Calculated properties

When Sc₄Ir₂Mg (space group R-3m) is calculated with PET-OMAD-S (machine-learned potential), the bulk elastic modulus is 106 GPa.

We ran DFT-PBEsol on Mg2SnCdTe4 (space group C2/m) and found that its bulk elastic modulus is 51 GPa.